Computed values

Calculations on Sb-121 Mossbauer data on SbKr3F11 in P-1 with r2SCAN+rVV10 yield an isomer shift against InSb (Sb) of 9.94 mm/s, a quadrupole coupling (Sb) of 0.63 mm/s, a field gradient Vzz (Sb) of -1.45 ×10²¹ V/m² and a field gradient's asymmetry (Sb) of 0.46.
With r2SCAN, we obtain for Sb-121 Mossbauer data on Ca2GaSbO6 in P21/c an isomer shift against InSb (Sb) of 8.33 mm/s, a quadrupole coupling (Sb) of 0.54 mm/s, a field gradient Vzz (Sb) of -1.24 ×10²¹ V/m² and a field gradient's asymmetry (Sb) of 0.86.
With r2SCAN, we obtain for Sb-121 Mossbauer data on RuSbTe in Pmn21 an isomer shift against InSb (Sb) of -0.31 mm/s, a quadrupole coupling (Sb) of 12.71 mm/s, a field gradient Vzz (Sb) of -29.0 ×10²¹ V/m² and a field gradient's asymmetry (Sb) of 0.77.
Calculations on Sb-121 Mossbauer data on Swarts reagent in P212121 with r2SCAN yield an isomer shift against InSb (Sb) of -6.81 mm/s, a quadrupole coupling (Sb) of 16.68 mm/s, a field gradient Vzz (Sb) of -38.0 ×10²¹ V/m² and a field gradient's asymmetry (Sb) of 0.14.
Calculations on Sb-121 Mossbauer data on Fr3Rb2AuSb2 in R-3m with r2SCAN+rVV10 yield an isomer shift against InSb (Sb) of 0.93 mm/s, a quadrupole coupling (Sb) of -5.68 mm/s, a field gradient Vzz (Sb) of 13.0 ×10²¹ V/m² and a field gradient's asymmetry (Sb) of 0.00.
Calculations on Sb-121 Mossbauer data on ErPdSb in F-43m with r2SCAN yield an isomer shift against InSb (Sb) of 1.90 mm/s and a quadrupole coupling (Sb) of 0.00 mm/s.
With r2SCAN, we obtain for Sb-121 Mossbauer data on Heusler Co2MnSb in Fm-3m an isomer shift against InSb (Sb) of 3.89 mm/s and a quadrupole coupling (Sb) of 0.00 mm/s.
With r2SCAN, we obtain for the 121Sb Mössbauer spectrum of Fe5Sb(PO4)6 in P1 an isomer shift against InSb (Sb) of 9.39 mm/s, a quadrupole coupling (Sb) of -0.49 mm/s, a field gradient Vzz (Sb) of 1.11 ×10²¹ V/m² and a field gradient's asymmetry (Sb) of 0.84.
With r2SCAN, we obtain for Sb-121 Mossbauer data on Ba2Pt6GaSb in C2/m an isomer shift against InSb (Sb) of 2.63 mm/s, a quadrupole coupling (Sb) of 1.99 mm/s, a field gradient Vzz (Sb) of -4.53 ×10²¹ V/m² and a field gradient's asymmetry (Sb) of 0.54.
With r2SCAN+rVV10, we obtain for Sb-121 Mossbauer data on Ba6Sb2AsBr3 in C2/m an isomer shift against InSb (Sb) of 1.17 mm/s, a quadrupole coupling (Sb) of -2.40 mm/s, a field gradient Vzz (Sb) of 5.47 ×10²¹ V/m² and a field gradient's asymmetry (Sb) of 0.02.
With r2SCAN, we obtain for Sb-121 Mossbauer data on Zr5Sn3Sb in P63/mcm an isomer shift against InSb (Sb) of 0.98 mm/s, a quadrupole coupling (Sb) of -10.69 mm/s, a field gradient Vzz (Sb) of 24.4 ×10²¹ V/m² and a field gradient's asymmetry (Sb) of 0.00.
Calculations on Sb-121 Mossbauer data on Ti2Pd3Sb in C2/m with r2SCAN yield an isomer shift against InSb (Sb) of 1.94 mm/s, a quadrupole coupling (Sb) of -9.80 mm/s, a field gradient Vzz (Sb) of 22.3 ×10²¹ V/m² and a field gradient's asymmetry (Sb) of 0.20.
Calculations on Sb-121 Mossbauer data on Sb2OF8 in C2/m with r2SCAN+rVV10 yield an isomer shift against InSb (Sb) of 9.48 mm/s, a quadrupole coupling (Sb) of -8.68 mm/s, a field gradient Vzz (Sb) of 19.8 ×10²¹ V/m² and a field gradient's asymmetry (Sb) of 0.82.
With r2SCAN+rVV10, we obtain for Sb-121 Mossbauer data on RbMg4BiSb2 in P4/mmm an isomer shift against InSb (Sb) of 0.58 mm/s, a quadrupole coupling (Sb) of 0.31 mm/s, a field gradient Vzz (Sb) of -0.71 ×10²¹ V/m² and a field gradient's asymmetry (Sb) of 0.00.
With r2SCAN, we obtain for Sb-121 Mossbauer data on PdPt14Sb in Cmmm an isomer shift against InSb (Sb) of 1.11 mm/s, a quadrupole coupling (Sb) of -2.95 mm/s, a field gradient Vzz (Sb) of 6.72 ×10²¹ V/m² and a field gradient's asymmetry (Sb) of 0.51.
With r2SCAN, we obtain for Sb-121 Mossbauer data on Au6Sn2Sb in C2/m an isomer shift against InSb (Sb) of -2.81 mm/s, a quadrupole coupling (Sb) of 3.30 mm/s, a field gradient Vzz (Sb) of -7.52 ×10²¹ V/m² and a field gradient's asymmetry (Sb) of 0.66.